Computed values

Zn₅STe₄ (space group R3m) | DFT (r2SCAN) (remark: without LO-TO splitting) | ω_max(Γ): 306 1/cm
ZrFeRhGa (space group F-43m), at 3 GPa | PET-OMAD-S (machine-learned potential) (remark: without LO-TO splitting) | ω_max(Γ): 231 1/cm
YScCu2 (space group P4/mmm) | HSEsol (remark: without LO-TO splitting) | ω_max(Γ): 215 1/cm
NaBeAs (space group P-6m2) | DFT-LDA (remark: without LO-TO splitting) | ω_max(Γ): 604 1/cm
MgPb₃S₄ (space group P3m1) | hybrid DFT (HSE06) (remark: without LO-TO splitting) | ω_max(Γ): 337 1/cm
YSI (space group Pmmn) | rev-vdW-DF2 (remark: without LO-TO splitting) | ω_max(Γ): 310 1/cm
Rb₃AuCl₂ (space group I4/mmm) | DFT (PBEsol) (remark: without LO-TO splitting) | ω_max(Γ): 124 1/cm
SrPd2Sn2 (space group C2/m) | MACE-MPA-0 (machine-learned potential) (remark: without LO-TO splitting) | ω_max(Γ): 170 1/cm
Ti₃N₄ (space group R-3m) | DFT (PBEsol) (remark: without LO-TO splitting) | ω_max(Γ): 709 1/cm
CsClF2 (space group R-3m) | DFT (r2SCAN) (remark: without LO-TO splitting) | ω_max(Γ): 453 1/cm
Pt₂Se₂ClF₃ (space group P1), at the lattice parameters of Pt₂Te₂ClF₃ | rVV10 (remark: without LO-TO splitting) | ω_max(Γ): 438 1/cm
Pd₃In (space group Pm-3m), +1.5% isotropic strain within the (111) plane | DFT-LDA (remark: without LO-TO splitting) | ω_max(Γ): 208 1/cm
Cs₂Pb₂I₂Cl₃Br (space group Amm2), [100]–[001] shear strain: +3.6% | DFT (PBEsol) (remark: without LO-TO splitting) | ω_max(Γ): 218 1/cm
LiIn₂SbTe₂ (space group I-4m2) | PET-OMAD-S (machine-learned potential) (remark: without LO-TO splitting) | ω_max(Γ): 334 1/cm
MgZnPb₂As₄ (space group I-4), -1.2% uniaxial deformation along [100] | PET-OMat-S (machine-learned potential) (remark: without LO-TO splitting) | ω_max(Γ): 286 1/cm
MgSc₂O₄ (space group Cmcm) | rigid-ion Morse (force field) (remark: without LO-TO splitting) | ω_max(Γ): 757 1/cm
KSnH (space group Ama2) | DFT (PBEsol) (remark: without LO-TO splitting) | ω_max(Γ): 1465 1/cm
Ag₄Zn₂InGa (space group Cmmm), +0.75% uniaxial deformation along [001] | PET-MAD-S 1.6 (machine-learned potential) (remark: without LO-TO splitting) | ω_max(Γ): 168 1/cm
NaCdI₃ (space group C2/m), at the lattice parameters of AgCdI₃ | r²SCAN+D3(BJ) (remark: without LO-TO splitting) | ω_max(Γ): 226 1/cm
IrNiCu (space group P3m1) | DFT (r2SCAN) (remark: without LO-TO splitting) | ω_max(Γ): 274 1/cm
Ti2WB2 (space group P4/mbm) | DFT (PBEsol) (remark: without LO-TO splitting) | ω_max(Γ): 675 1/cm
chalcopyrite CdSnAs₂ (space group I-42d), +3% uniaxial deformation along [110] | PET-OMAD-S+D3(BJ) (machine-learned potential) (remark: without LO-TO splitting) | ω_max(Γ): 230 1/cm
LuTaAs2 (space group P63/mmc) | DFT (PBEsol) (remark: without LO-TO splitting) | ω_max(Γ): 248 1/cm
SrAlN (space group P4/nmm) | DFT (r2SCAN) (remark: without LO-TO splitting) | ω_max(Γ): 801 1/cm
PbTe₂ (space group I4/mcm) | N12 (remark: without LO-TO splitting) | ω_max(Γ): 173 1/cm
Sc2SiTe (space group R-3m) | PET-OMat-S (machine-learned potential) (remark: without LO-TO splitting) | ω_max(Γ): 305 1/cm
Co₂AlSi₂ (space group P-3m1) | HSE12s (remark: without LO-TO splitting) | ω_max(Γ): 444 1/cm
Ti2TaLi (space group P4/mmm) | PET-OMat-S (machine-learned potential) (remark: without LO-TO splitting) | ω_max(Γ): 357 1/cm
Y2IrSi (space group Amm2), -2% uniaxial strain along [001] | DFT (r2SCAN) (remark: without LO-TO splitting) | ω_max(Γ): 327 1/cm
Sn₃Si₅ (space group R3m), at 2 GPa | DFT (r2SCAN) (remark: without LO-TO splitting) | ω_max(Γ): 478 1/cm
Cu₂SiS₂Se (space group Imm2) | PET-OMAD-S (machine-learned potential) (remark: without LO-TO splitting) | ω_max(Γ): 525 1/cm
Cd₅Hg₂S₆Se (space group Imm2), -2% uniaxial deformation along [100] | Stillinger-Weber (force field) (remark: without LO-TO splitting) | ω_max(Γ): 382 1/cm